Task: estimate the HSE06 result for Li₄TiS₄ [I-4, #82].
Answer: calculated energy band gap 2.48 eV

Q: What does r²SCAN give for YRh₄In₄ [R-3m, #166]?
A: The atomic volume is 18.7 Å^3/atom.

Q: What does r²SCAN give for Lu₂HgS₄ [P-1, #2]?
A: The crystal density is 6.28 g/cm^3, the decomposition energy (negative if stable) is 32 meV/atom and the cohesive energy is 4.69 eV atom⁻¹.

Q: What does LDA give for CN/NC/P-terminated 3C-SiC(111) (1:1:1 site ratio, C face, ε = +3%)?
A: The energy of grafting is 0.198 eV per site, the ionization potential is 10.1 eV and the electron affinity (E_vac − E_C) is 8.95 eV.

Q: What does r²SCAN give for Ir₃Zn [P-6m2, #187]?
A: The E_f is -0.04 eV atom⁻¹.

Q: What does r²SCAN give for Ba₂CeO₄ [Pbam, #55]?
A: The E_f is -3.25 eV atom⁻¹.

Q: What does r²SCAN+rVV10 give for Hf₂Au [I4/mmm, #139]?
A: The crystal density is 15.29 g/cm^3, the decomposition energy (negative if stable) is -65 meV/atom, the cohesive energy is 6.19 eV atom⁻¹ and the total density of states (TDOS) at E_F is 0.28 per eV per atom.

Q: What does r²SCAN+rVV10 give for the (20-1) surface of TlPb2Cl7 [C2/m]?
A: The surface energy is 0.21 J/m².

Q: What does r²SCAN give for perovskite LaErO₃?
A: The crystal density is 7.89 g/cm^3 and the decomposition energy (negative if stable) is 3 meV/atom.

Q: What does r²SCAN give for the (101) surface of RuIr [Pmma]?
A: The surface energy is 3.07 J/m².

Q: What does r²SCAN give for as-grown Si:Ga (Ga concentration 10^20.47 cm⁻³, growth at 1200 °C)?
A: The log10 p (cm^-3) is 20.47, the base-10 logarithm of the compensating charge per cubic centimeter is 14.66 and the supersaturation of the dopant is -0.0254 eV.

Q: What does PBE phonon scattering with HSE06-matched bands in an energy-diffusion equation give for a 3 × 10¹⁶ cm⁻³ doped, 0.6 µm thick GaAs layer?
A: The electron drift velocity v_d at breakdown is 0.529 10⁷ cm/s.

Task: estimate the PET-MAD, on a structure that it relaxed and DFT didn't result for FeSi-type ReSi(100) surface.
Answer: MLIP adsorption energy E_ads of H at the MLIP-relaxed geometry -0.83 eV, MLIP adsorption energy E_ads of N at the MLIP-relaxed geometry -1.15 eV and difference in adsorption energies E_ad(H) − E_ad(N) predicted by an ML potential on its own relaxed structures 0.33 eV

Task: estimate the r²SCAN result for ZrMo₃(110) surface [Pm-3n, #223].
Answer: E_vac − E_F 4.27 eV

Task: estimate the PBE result for PaPt [Pm-3m].
Answer: total magnetic moment per atom 0.00 μ_B/atom

Q: What does r²SCAN+rVV10 give for BiSnTe [P3m1, #156]?
A: The atomic volume is 33.4 Å^3/atom.